At the r2SCAN meta-GGA level, an In atom (with a share of the trapped electrons; neighbours O at 2.08, 2.12, 2.29 and 2.45 Å; nearest metal In at 2.75 Å; 1.55 Å from the defect) at an O vacancy (charge 0; the missing O was bonded to 2 In and 1 Ga; nearest metals In at 1.5 Å, In at 2.0 Å, Ga at 2.9 Å, Ga at 3.2 Å and In at 3.2 Å) in low-density amorphous InGaZnO₄ (5.53 g/cm³) (remark: not checked against measurements; a learned potential made the glass; with the core hole its sign may differ) shows an initial-state In 1s binding-energy shift (relative to its element's mean in the defect-free film) of 0.26 eV and an initial-state In 1s binding-energy shift (relative to the same atom without the defect) of 0.44 eV.